DFT results

AlGa3P4 (aluminum gallium phosphide) (P-43m, no. 215)
functional: GGA-PBE
mixing enthalpy with respect to F-43m AlP and F-43m GaP: 2.328 meV per atom